Computed values

At the r2SCAN + SOC level, CdAg2SiSe2S2 in C2, No. 5 shows a SOC-corrected r2SCAN band gap of 1.08 eV.
At the r2SCAN + SOC level, Rb2UO2I4 in C2/m shows a SOC-corrected r2SCAN band gap of 1.22 eV.
According to r2SCAN + SOC, double perovskite TaLa2NaO6 has a SOC-corrected r2SCAN band gap of 4.53 eV.
At the r2SCAN + SOC level, AlHg2AgS4 in I-42m, No. 121 shows a SOC-corrected r2SCAN band gap of 0.84 eV.
According to r2SCAN + SOC, Rb2AuBr in Cmcm has a SOC-corrected r2SCAN band gap of 0.73 eV.
At the r2SCAN + SOC level, α-Na3PO4 in P-421c shows a SOC-corrected r2SCAN band gap of 5.08 eV.
According to r2SCAN + SOC, PtBaP2O7 in Pnma, No. 62 has a SOC-corrected r2SCAN band gap of 1.27 eV.
According to r2SCAN + SOC, AgAcF4 in P4/mmm, No. 123 has a SOC-corrected r2SCAN band gap of 2.92 eV.
According to r2SCAN + SOC, RhPO4 in Imma, No. 74 has a SOC-corrected r2SCAN band gap of 1.51 eV.
At the r2SCAN + SOC level, Hg3(SO4)2(OH)2·H2O in C2/c shows a SOC-corrected r2SCAN band gap of 2.33 eV.
At the r2SCAN + SOC level, C21H14O2S in P2_1, No. 4 shows a SOC-corrected r2SCAN band gap of 1.13 eV.
According to r2SCAN + SOC, Rh(NH3)3Cl3 in P21/m has a SOC-corrected r2SCAN band gap of 2.94 eV.
At the r2SCAN + SOC level, NH4PbI3 in Pnma, No. 62 shows a SOC-corrected r2SCAN band gap of 2.11 eV.
At the r2SCAN + SOC level, chalcopyrite Ga0.5Al0.5N shows a SOC-corrected r2SCAN band gap of 3.43 eV.
At the r2SCAN + SOC level, C15H20BrNO3 in P2_1, No. 4 shows a SOC-corrected r2SCAN band gap of 3.62 eV.
According to r2SCAN + SOC, KCeNbO5 in C2/c has a SOC-corrected r2SCAN band gap of 2.20 eV.
At the r2SCAN + SOC level, ScTc2O8Cl in P-3m1 shows a SOC-corrected r2SCAN band gap of 1.99 eV.
At the r2SCAN + SOC level, Pd3Ba4O9 in P1, No. 1 shows a SOC-corrected r2SCAN band gap of 1.64 eV.
At the r2SCAN + SOC level, In2BiCsCl6 in R3, No. 146 shows a SOC-corrected r2SCAN band gap of 2.27 eV.
At the r2SCAN + SOC level, PbLiRbF6 in P-31c, No. 163 shows a SOC-corrected r2SCAN band gap of 4.45 eV.
At the r2SCAN + SOC level, ZrTh2Sr3P6 in C2/m, No. 12 shows a SOC-corrected r2SCAN band gap of 0.30 eV.
At the r2SCAN + SOC level, C20H16ClNO in P-1, No. 2 shows a SOC-corrected r2SCAN band gap of 1.86 eV.
At the r2SCAN + SOC level, Ba2GeSb2 in P2_1/c, No. 14 shows a SOC-corrected r2SCAN band gap of 0.46 eV.
At the r2SCAN + SOC level, BeTl2SiTe4 in I-42m, No. 121 shows a SOC-corrected r2SCAN band gap of 0.43 eV.